1. Cd2SeS (P3m1): a thermal average over PBEsol's bands (fitted to HSE06's) electron conductivity effective mass (HSE06) 0.153 m_e
2. ZrCuSiAs-type LaZnAsO (P4/nmm, No. 129): a thermal average over PBEsol's bands (fitted to HSE06's) electron conductivity effective mass (HSE06) 0.253 m_e
3. NaSrP (P-62m): a thermal average over PBEsol's bands (fitted to HSE06's) electron conductivity effective mass (HSE06) 0.235 m_e
4. zinc-blende ZnS (F4̄3m, No. 216): a thermal average over PBEsol's bands (fitted to HSE06's) electron conductivity effective mass (HSE06) 0.212 m_e
5. LiScO₂ (I4₁/amd, No. 141): a thermal average over PBEsol's bands (fitted to HSE06's) electron conductivity effective mass (HSE06) 0.696 m_e
6. Cd₂SiS₄ (I4̄, No. 82), carriers: both: a thermal average over PBEsol's bands (fitted to HSE06's) electron conductivity effective mass (HSE06) 0.277 m_e
7. zinc-blende GaN (F-43m), carriers: electrons: a thermal average over PBEsol's bands (fitted to HSE06's) electron conductivity effective mass (HSE06) 0.201 m_e
8. AgAlTe2 (I-42d): a thermal average over PBEsol's bands (fitted to HSE06's, with spin-orbit coupling) electron conductivity effective mass (HSE06) 0.152 m_e, conductivity effective mass of holes from the HSE06 band structure 0.551 m_e